Calculated properties

Y6BiSb2O6 in Fmmm by optB88-vdW (remark: doubtful: it includes the strain energy of another functional's geometry) => energy of mixing ΔE_mix (reference states: Y2BiO2 and Y2SbO2, both in space group I4/mmm) 0.488 meV per atom